{"formula": "Mo2SSe2Te", "case": "substitutional Sb on the Te site in a sheet, 12.5% Sb-doped", "xc": "HSE06", "height between the outermost atoms [Å]": 3.715, "mean distance from the doped site to its 3 nearest neighbours [Å]": 2.784, "change in area per atom [%]": -0.403}